Calculated properties

| Compound | Symmetry | Case | Method | Remark | Result |
|---|---|---|---|---|---|
| amorphous GaZnO_x (Ga/Zn = 2/1) | - | O atom (bonded to 2 Ga and 1 Zn; to 3 Ga and 1 Zn without the defect; 3.59 Å from the defect) at an O vacancy (charge +2; the missing O was bonded to 2 Ga and 1 Zn; nearest metals Zn at 1.7 Å, Ga at 2.2 Å, Ga at 2.6 Å, Ga at 3.1 Å and Zn at 3.1 Å) | LAK on r²SCAN geometries | such values missed their lab check; a learned potential made the glass; includes a lasting rearrangement of the glass | quadrupole coupling C_Q of ¹⁷O 4.92 MHz |
| the fourth transition state in the aqueous cleavage of the Si-Si bond of SiF3-SiF3 (a cluster model of silicon) by OH⁻ | - | 3 further explicit waters, etchant at 1 mol/L, associative path; at this point: Si-O forms and 2 H transfers | B3LYP-D4/C-PCM | - | Si-Si distance (bond to the leaving group) 5.942 Å; magnitude of the imaginary frequency 618 cm-1 |
| SiO2/Si0.5Ge0.5(001) strained to Si | - | Si dangling bond (backed by two Si and one Ge, a centre of the Pb family) near the interface, 0.9 Å into the Si0.5Ge0.5 from interface 1, total charge 0, reaction: Si• + HCl → Si-Cl + H | HSE06 + transition-state theory with a kT/h prefactor | one path at one site in one model; a route with other bond changes is lower; the released atom ends up bonded, not free; not checked against measurements | log10 of the zero-point-corrected forward rate per second (at 125 °C) 5.8; log10 of the zero-point-corrected forward rate per second (at 400 °C) 9.0 |
| activated complex for nitrogen diffusion into the (110) face of NiAl terminated by aluminum and nickel | - | end states: most stable surface site and most stable subsurface site down to 2.15 Å, moving atom: the most weakly adsorbed of 4 N per cell (5.7 nm⁻²), others remain adsorbed | rev-vdW-DF2 | - | largest displacement of a host atom (in the cell, from all its N atoms together) 1.10 Å; strain energy of the host lattice (in the cell, from all its N atoms together) 2.83 eV |
| bare non-crystalline Al2O3 | - | C atom (in CF; bonded to F, and to O and Al of the surface) of reacted CF2 (split into CF (on Al and O) and F (on Al)), surface concentration Γ = 0.90 nm⁻² | HSE06 ΔSCF on r²SCAN+rVV10 geometries | not checked against measurements; one small patch, and a learned potential made the glass; other products may be lower; less sure, as electrons probably drifted into a level that the hole pulls down | core-level C 1s binding-energy shift (relative to C bonded to 2 F in gaseous CF2) -3.02 eV |
| O adsorbed on clean Ir(111), coverage 5.2 nm⁻² | - | reaction O(g) → O(surface), periodic surface cell, 0.76 nm² in area | r²SCAN+rVV10 | this method missed its lab check | mean reaction energy (from zero up to this coverage) -4.73 eV |
| monoclinic HfO2 | - | defect pair of a Cu interstitial defect and a S atom occupying an O lattice site, charge +2, spin 1/2, on the O site with 3 Hf at a mean 2.08 Å, about C1 symmetry, nucleus: S with 1 Cu at 2.25 Å and 3 Hf at 2.40 to 2.49 Å, part of the defect, 2.25 Å from the atom with the most spin | PBEsol on HSE06 geometries | the isotropic part lacks core polarization | isotropic ³³S hyperfine coupling a 5.62 MHz; axial ³³S hyperfine coupling b (A∥ = a + 2b) 18.6 MHz |
| substitutional Bi on the W site in amorphous W39Si23N38 | - | mean across local environments, one per site | RPBE on r²SCAN geometries | not checked against measurements; a learned potential made the glass; some hops end in hardly any well; sites were chosen for an easy hop of the host's atom | barrier to hop into a neighbouring W vacancy 1.31 eV |
| ZrO2 with the monoclinic P21/c structure and dual cation substitution by Ga (6.25%) and V (6.25%) | - | zero external stress, random alloy modelled by one Zr28Ga2V2O64 SQS | r²SCAN+rVV10 | - | effective coordination number of V 4.3; mean bond length of V 1.811 Å |
| ordered Ga0.75Al0.25P | P-43m | Re atom occupying an Al lattice site, alloy with ordered site occupancies | DD-RSH-CAM | - | zero phonon line (electron capture at charge +1) 1.77 eV; relaxation energy (electron capture at charge +1) 0.11 eV; emission peak if radiative (electron capture at charge +1) 1.66 eV; emission width at 300 K (electron capture at charge +1) 0.18 eV |
| a-InGaZnO4 model prepared by cooling at 3 K/ps | - | In atom (bonded to 6 O at 2.12 to 2.30 Å), quenched, defect-free, sample ID 6 | LAK on r²SCAN geometries | such values missed their lab check, which had only other elements; a learned potential made the glass | quadrupole coupling C_Q of ¹¹⁵In -117 MHz |
| O vacancy with added 2 F near the interface of nitrided SiO2 on the polar faces of 4H-SiC | - | 0.6 Å deep in nitrided amorphous SiO2, counted from interface 2 (C face (000-1) of 4H-SiC) | HSE06 | one site in one model; shallow levels aren't counted; its rebonding leaves an atom further out short of a bond; its depth differs with its charge | stable charge with the Fermi level at the CBM of 4H-SiC -2 e |
| Si–Ge bond cleavage in Si(GeH3)(SiH3)(OH)-GeH3 (a cluster model of SiGe) by F⁻ in aqueous solution | - | 3 additional explicit water molecules, 1 M etchant, associative mechanism | ωB97M-V/SMD//B3LYP-D4 | this method missed its lab check; ωB97M-V's barriers for Ge and SiGe are far above those from measured etch rates | gas-phase electronic part of the Gibbs energy barrier at 25 °C -97.7 kJ/mol; continuum solvation part of the Gibbs energy barrier at 25 °C 87.7 kJ/mol; zero-point part of the Gibbs energy barrier at 25 °C -5.2 kJ/mol; thermal enthalpy part of the Gibbs energy barrier at 25 °C -1.5 kJ/mol; entropic (-TΔS) part of the Gibbs energy barrier at 25 °C 58.5 kJ/mol |
| gas-phase ligand-exchange reaction WOF4 + GeH4 → WH(O)F3 + GeH3F | - | - | PBE0-D3(BJ)//ωB97X-D3(BJ) | not checked against measurements | activation enthalpy at 298 K (from separated reactants, singlet path) 105.0 kJ/mol |
| diamond cubic Si | Fd-3m | Bi on Si's site next to a vacancy of Si, charge -1, spin 1, about C3v symmetry, nucleus: Si with 3 Si at 2.34 to 2.36 Å, with the most spin, mean of 3 alike | PBEsol on HSE06 geometries | the isotropic part lacks core polarization | isotropic ²⁹Si hyperfine coupling a -139 MHz; axial ²⁹Si hyperfine coupling b (A∥ = a + 2b) -13.8 MHz |
| CH3-functionalized a-SiO2 with 4.1 Si-CH3 sites per nm² | - | Hf atom (in C12H28HfO4; bonded to 4 O, and to O of the surface) of reacted Hf(OiPr)4 (split into C9H21HfO3 (on O) and C3H7O (on Si)), surface concentration Γ = 0.34 nm⁻² | r²SCAN on r²SCAN+rVV10 geometries | one small patch, and a learned potential made the glass; other products may be lower | Bader charge of Hf (ground state) 2.59 e; Bader charge of Hf (with the core hole, counting its charge) 2.73 e; adsorbate's gain of Bader electrons with the core hole (which overstates the charge transfer) 0.20 |
| vapor-phase reaction between the acetylacetonato complex Ir(acac) and CH4 yielding IrH(acac)(CH3) | - | acac: acetylacetonate | ωB97X-D3(BJ) | - | transition-state entropy at 298 K and 1 bar (relative to the separated reactants, singlet path, step 2 of 2) -127.1 J/(mol K); zero-point contribution to the transition-state enthalpy (relative to the separated reactants, singlet path, step 2 of 2) -1.4 kJ/mol |
| ZrO2 (polar orthorhombic Pca2₁) doped with Er on 6.25% of the cation sublattice and charge-balanced by vacancies on 1.56% of O sites | - | Zr30Er2O63 SQS (one configuration), (111) film strained biaxially by 0%, collective polarization reversal, o-t-o path | LDA | the same calculation in r2SCAN+rVV10 missed its lab check; real films switch at far lower fields | intrinsic coercive field from the path's steepest slope (forward) 8.1 MV/cm; intrinsic coercive field from the path's steepest slope (backward) 7.2 MV/cm |
| bixbyite In2O3 | Ia-3 | Si atom occupying an O lattice site, charge state +4, off-site Si (interstitial–vacancy-like), free-carrier scattering neglected, defect concentration 1×10²⁰ cm⁻³ | HSE06 (partly with r²SCAN force constants) + T-matrix and Boltzmann transport | the same calculation in r2SCAN missed its lab check on dopants that give free carriers; the defect's scattering is probably a little low | mean phonon-defect scattering rate (0.5 THz) 1.3 ns⁻¹; mean phonon-defect scattering rate (1 THz) 31 ns⁻¹; mean phonon-defect scattering rate (1.5 THz) 290 ns⁻¹; mean phonon-defect scattering rate (2 THz) 290 ns⁻¹; mean phonon-defect scattering rate (3 THz) 220 ns⁻¹; mean phonon-defect scattering rate (4 THz) 190 ns⁻¹ |
| amorphous multicomponent oxide with In, Ga and Zn cations in a mole ratio of 1:4:1 | - | In atom (bonded to 6 O at 2.12 to 2.30 Å), quenched, defect-free, sample ID 8 | r²SCAN with semicore states | such values missed their lab check, which had only other elements; a learned potential made the glass | quadrupole coupling C_Q of ¹¹⁵In -212 MHz |
| the aqueous equilibrium [Pt(CH3N5)(OH)(H2O)2]⁺ + CH2N5⁻ ⇌ [Pt(CH2N5)2(H2O)2] + H2O | - | ligand, in any protonation state: 5-aminotetrazolate | PBE0-D3(BJ)/SMD//B3LYP-D4 with 12 explicit outer waters | the same calculation in ωB97M-V/SMD missed its lab check; the method's mean absolute error on like measurements is 3.3 log units | log10 of the binding constant at 25 °C 12.3 |
| amorphous multicomponent oxide with In, Ga and Zn cations in a mole ratio of 2:1:3 | - | O atom (bonded to 3 In and 1 Zn; 3.31 Å from the defect) at an O vacancy (charge 0; the missing O was bonded to 2 In, 1 Ga and 1 Zn; nearest metals In at 2.3 Å, In at 2.4 Å, Zn at 2.5 Å, Ga at 3.0 Å and Zn at 3.2 Å) | HSE06 on r²SCAN geometries | such values missed their lab check; a learned potential made the glass | quadrupole coupling C_Q of ¹⁷O 3.01 MHz |
| the aqueous cleavage of the Si-Si bond of SiH(OSiH3)2-SiH3 (a cluster model of silicon's native oxide) by HF with H3O⁺ | - | 3 further explicit waters, etchant at 1 mol/L, its parts already together, associative path | ωB97M-V/SMD//B3LYP-D4 | this method missed its lab check | gas-phase electronic part of the Gibbs energy barrier at 25 °C 159.3 kJ/mol; continuum solvation part of the Gibbs energy barrier at 25 °C -115.2 kJ/mol; zero-point part of the Gibbs energy barrier at 25 °C 14.0 kJ/mol; thermal enthalpy part of the Gibbs energy barrier at 25 °C 0.3 kJ/mol; entropic (-TΔS) part of the Gibbs energy barrier at 25 °C 57.8 kJ/mol |
| Ge(111), with one H on each top Ge atom | - | etch step (*Ge)GeCl3 + HCl(g) → *GeH + GeCl4(g) (HCl breaking the last Ge-Ge back bond), 1.25 nm² cell | RPBE//r²SCAN+rVV10 | not checked against measurements | adsorption energy before reaction (negative if bound) 0.04 eV; reaction energy (from the separated reactants to the separated products) -0.09 eV; reaction energy (from the separated reactants to the adsorbed products, before desorption) 0.06 eV; desorption energy of the gaseous product -0.15 eV |
| amorphous InGaO_x (In/Ga = 1/1) | - | O atom (bonded to 3 In; 3.09 Å from the defect) at an O vacancy (charge 0; the missing O was bonded to 3 In and 1 Ga; nearest metals Ga at 1.6 Å, In at 2.1 Å, In at 2.3 Å, In at 2.6 Å and In at 3.2 Å) | r2SCAN | such values missed their lab check; a learned potential made the glass | quadrupole coupling C_Q of ¹⁷O 6.16 MHz; field-gradient asymmetry η 0.37 |
| amorphous InZnO_x (In/Zn = 5/1) | - | O atom (bonded to 3 In at 2.05 to 2.18 Å), quenched, defect-free, sample ID 4 | LAK on r²SCAN geometries | such values missed their lab check; a learned potential made the glass | quadrupole coupling C_Q of ¹⁷O 5.33 MHz |
| vertically stacked bilayer of ZrSSe over PtSe2 (ZrSSe ordered Se-Zr-S from below) in AbC CbA stacking | - | stacking sequence read from the bottom up, capital letters denote anions, lattice-matched by strain | optB86b-vdW | not checked against measurements | electrostatic potential step (vacuum above minus below) -152.2 mV |
| an As vacancy near the interface of Al2O3 on In0.5Ga0.5As(110) | - | 3.1 Å into the In0.5Ga0.5As from interface 1, the upper (110) face of In0.5Ga0.5As against Al2O3, at a site bonded to 2 Ga + 2 In, Fermi level at the VBM of In0.5Ga0.5As, against grey As | HISS | one site in one model; not converged with the cell's size; not checked against measurements | formation energy (charge +1) 1.70 eV |
| WO3 | P21/c | Fe interstitial defect | r²SCAN with HSE06 band edges | a lower state may be missing; less sure for a partly filled d or f shell; the host's gap is unsure | transition level above valence band (+3/+2) 2.51 eV; transition level below conduction band (+3/+2) 0.60 eV |
| the reaction Ni(EtCp)2* + H* → Ni(EtCp)* + EtCpH* on Ni/Si-terminated NiSi(111) precovered with 2.6 H per nm² | - | 1.54 nm² cell, EtCpH: 1-ethylcyclopentadiene | rev-vdW-DF2 | the barrier may be too low, as DFT didn't follow the whole path; DFT didn't follow the whole path; the saddle is mainly another motion than the bond's breaking | Ni-C distance in the transition state (breaking bond) 2.09 Å; C-H distance in the transition state (forming bond) 1.11 Å; magnitude of the transition state's imaginary frequency (rigid slab) 101 cm-1; net Bader charge on the adsorbate in the transition state -0.76 e; zero-point correction to the forward barrier 0.03 eV |
| silicon-doped cubic BN (space group F-43m), 6.25% N-site substitution, 5.3×10²¹ cm⁻³ | - | regular array of uncharged dopant atoms, r2SCAN-optimized cell of the undoped host, site point group -43m, spin-orbit effects omitted | LAK on r²SCAN geometries | not checked against measurements; another form is close in energy, and other methods may prefer it; its carriers are neither clearly free nor bound; the valence band edge is ill-defined | calculated mean energy of the majority-spin Si p level in the gap (above the valence band edge) 1.19 eV; calculated bottom of the majority-spin Si p level in the gap (above the valence band edge) 0.91 eV; calculated top of the majority-spin Si p level in the gap (above the valence band edge) 1.51 eV; filling of the majority-spin Si p level in the gap 100 %; share on Si of the majority-spin Si p level in the gap 28 % |
| amorphous InZnO_x (In/Zn = 2/1) | - | O atom (bonded to 3 In and 1 Zn at 2.07 to 2.15 Å), quenched, defect-free, sample ID 4 | r²SCAN with semicore states | such values missed their lab check; a learned potential made the glass; the sign means little, as η is near 1 | quadrupole coupling C_Q of ¹⁷O -0.53 MHz |